Simulation summary

Compound & Space group & Method & Remark & Formation energy [eV/atom] \\
\hline
C$_{2}$Zr$_{3}$ & P6$_{3}$/mmc & GGA-PBE & - & -0.8 \\
CHfSiSn & P3m1 & r²SCAN+rVV10+SOC & doubtful: it includes the strain energy of another functional's geometry & 0.4 \\
Ga4P2AsSb & Cm & GGA-PBEsol & - & -0.3 \\
Be$_{5}$Zr & P6/mmm & RPBE & - & -0.2 \\
B$_{4}$Fe$_{2}$MnPt & Pm & GGA-PBEsol & - & -0.3 \\
TaNb2CN2 & P-6m2 & MACE-MPA-0 (machine-learned potential) & - & -0.7 \\
Ag$_{2}$InMg & Fm$\bar{3}$m & GGA-PBEsol & - & -0.2 \\
In$_{5}$N$_{6}$Y & P$\bar{3}$m1 & PET-OMat-S+D3(BJ) (machine-learned potential) & - & -0.2 \\